{"compound": "BiSb3Te6", "space_group": "Cm", "system": "2D slab, 2 layers", "method": "PBE+D3(BJ)", "electron affinity [eV]": 4.3}
{"compound": "LaAgF4 (lanthanum silver fluoride)", "space_group": "R-3m", "system": "(11-20) surface, 6.2 Å film", "method": "PBEsol+D3(BJ)", "electron affinity [eV]": 2.3}
{"compound": "Y2O3", "space_group": "R-3c", "system": "(0001) surface, 7.5 Å film", "expt.": "Y2O3 (Ia-3): electron affinity 1.84 eV", "method": "HSE06@PBE", "electron affinity [eV]": 1.1}
{"compound": "KAlF4", "space_group": "I-4m2", "system": "(100) surface, 11.0 Å film", "method": "GGA-PBE", "electron affinity [eV]": 2.7}
{"compound": "GeSb2SeTe3", "space_group": "R3m", "system": "2D slab, 1 layer", "method": "GGA-PBE", "remark": "doubtful", "electron affinity [eV]": 4.0}
{"compound": "gallium antimonide(110)", "system": "6.6 Å film", "expt.": "electron affinity 4.06 eV (single crystal, (110) face, photoelectric threshold minus gap)", "method": "GGA-PBE", "electron affinity [eV]": 4.5}
{"compound": "ordered Hg0.5Zn0.5S(11-20)", "space_group": "P3m1", "system": "6.0 Å film", "method": "rev-vdW-DF2", "electron affinity [eV]": 4.5}
{"compound": "Al5P2As3", "space_group": "R3m", "system": "(11-20) surface, 8.0 Å film", "method": "GGA-PBE", "electron affinity [eV]": 4.3}
{"compound": "lithium fluoride(110)", "system": "10.1 Å film", "expt.": "LiF (Fm-3m): electron affinity 1 eV (nanostructure, 15 nm nanocrystalline film on Si(001), not epitaxial, (e)", "method": "rSCAN", "electron affinity [eV]": 0.7}
{"compound": "CaZrNP", "space_group": "R3m", "system": "(11-20) surface, 3.5 Å film", "method": "GGA-PBE", "electron affinity [eV]": 2.7}
{"compound": "CsTlClI(110)", "space_group": "P4mm", "system": "10.3 Å film", "method": "GGA-PBEsol", "electron affinity [eV]": 2.2}
{"compound": "gallium arsenide", "system": "(110)-oriented film, about 8 Å thick", "method": "GGA-PBEsol", "electron affinity [eV]": 4.0}
{"compound": "CdHgZnTe3", "space_group": "Imm2", "system": "(100) surface, 4.5 Å film", "method": "r²SCAN", "electron affinity [eV]": 3.5}
{"compound": "skippenite (Bi2Se2Te)", "space_group": "R-3m", "system": "sheet, 2 layers", "method": "PBE+D3(BJ)", "electron affinity [eV]": 4.8}
{"compound": "GeSSe", "space_group": "P3m1", "system": "2D slab, 2 layers", "method": "LAK", "electron affinity [eV]": 5.8}
{"compound": "lithium iodide(10-10)", "space_group": "P63mc", "system": "11.9 Å film", "expt.": "LiI (Fm-3m): electron affinity 1.4 eV", "method": "PBE+D2", "electron affinity [eV]": 2.2}